Simulation summary

Within one-shot HSE06 on r2SCAN+rVV10 orbitals and geometries, a T-phase (P42/nmc) HfO2 (101) film with 4 layers of metal ions and vacuum on both sides (indices based on a 3.6 × 3.6 × 5.2 Å unit cell, bare surfaces) (remark: not checked against measurements; the k-mesh can miss a band edge) is found to have an ionisation energy (mean of both faces) of 7.91 eV, an electron affinity (mean of both faces) of 1.88 eV and a calculated band gap (counting any surface states) of 6.0 eV.